Calculated properties

Formula & Symmetry & Theory & Result & measured \\
\hline
Bi2Ga4O8(O2) & P21212 & r2SCAN+rVV10 & ρ 7.08 g/cc; decomposition energy ΔEd (compound minus competing phases) 46 meV per atom; cohesive energy (E_coh) 4.59 eV/atom & - \\
LuCu₃CrTc₃O₁₂ & R3̄, No. 148 & r2SCAN+U & ρ 7.24 g/cc; decomposition energy ΔEd (compound minus competing phases) 42 meV per atom & - \\
Ca₂RhO₅ & Pna2₁, No. 33 & DFT (r2SCAN) & ρ 4.45 g/cc; decomposition energy ΔEd (compound minus competing phases) 104 meV per atom; cohesive energy (E_coh) 4.90 eV/atom & - \\
Mn₂PdGa₈ & P4/mmm, No. 123 & DFT (r2SCAN) & ρ 6.90 g/cc; decomposition energy ΔEd (compound minus competing phases) 26 meV per atom; cohesive energy (E_coh) 3.24 eV/atom; electronic density of states at the Fermi level N(EF) 0.26 per eV per atom & - \\
Ni₂GaSiS₄ & I4̄, No. 82 & r2SCAN+rVV10 & ρ 4.24 g/cc; decomposition energy ΔEd (compound minus competing phases) 173 meV per atom; cohesive energy (E_coh) 4.25 eV/atom; electronic density of states at the Fermi level N(EF) 0.14 per eV per atom & - \\
MgSe & I41md & r2SCAN+rVV10 & ρ 2.53 g/cc; decomposition energy ΔEd (compound minus competing phases) 463 meV per atom; cohesive energy (E_coh) 3.27 eV/atom & MgSe (phase not stated): density 4.21 g/cm³, cohesive energy 662 kJ/mol (heats of formation) \\
Mn₄Ir₂Pd₄Si & I4mm, No. 107 & DFT (r2SCAN) & ρ 10.99 g/cc; cohesive energy (E_coh) 4.79 eV/atom; electronic density of states at the Fermi level N(EF) 0.482 per eV per atom & - \\
NiSnSb₂S₆ & P2₁/c, No. 14 & r2SCAN+rVV10 & ρ 4.73 g/cc; decomposition energy ΔEd (compound minus competing phases) 13 meV per atom; cohesive energy (E_coh) 3.65 eV/atom & - \\
Na₂Cu₃O₄ & Pnma, No. 62 & r2SCANh & ρ 4.81 g/cc; decomposition energy ΔEd (compound minus competing phases) 21 meV per atom & - \\
NbVTe₄ & P3̄m1, No. 164 & DFT (r2SCAN) & ρ 6.47 g/cc; decomposition energy ΔEd (compound minus competing phases) 65 meV per atom; cohesive energy (E_coh) 3.84 eV/atom; electronic density of states at the Fermi level N(EF) 0.52 per eV per atom & - \\
RuSi2O6 & P21 & DFT (r2SCAN) & ρ 3.81 g/cc; decomposition energy ΔEd (compound minus competing phases) 77 meV per atom; cohesive energy (E_coh) 5.97 eV/atom; electronic density of states at the Fermi level N(EF) 0.12 per eV per atom & - \\
Ti₂Ni₃Bi₃ & Fddd, No. 70 & r2SCAN+rVV10 & ρ 9.67 g/cc; decomposition energy ΔEd (compound minus competing phases) 83 meV per atom; cohesive energy (E_coh) 4.25 eV/atom; electronic density of states at the Fermi level N(EF) 0.67 per eV per atom & - \\
Mg₅Ni₂RuO₈ & I4/mmm, No. 139 & DFT (r2SCAN) & ρ 5.21 g/cc; cohesive energy (E_coh) 5.10 eV/atom & - \\
B₅C₂N₅ & P3m1, No. 156 & DFT (r2SCAN) & ρ 3.50 g/cc; decomposition energy ΔEd (compound minus competing phases) 141 meV per atom; cohesive energy (E_coh) 6.85 eV/atom & - \\
W₃MnRh₄ & Pmm2, No. 25 & DFT (r2SCAN) & ρ 14.61 g/cc; decomposition energy ΔEd (compound minus competing phases) 82 meV per atom; cohesive energy (E_coh) 6.28 eV/atom; electronic density of states at the Fermi level N(EF) 0.49 per eV per atom & - \\
Mn2Fe3Al3 & Immm & DFT (r2SCAN) & ρ 5.66 g/cc; decomposition energy ΔEd (compound minus competing phases) 63 meV per atom; cohesive energy (E_coh) 4.10 eV/atom; electronic density of states at the Fermi level N(EF) 0.48 per eV per atom & - \\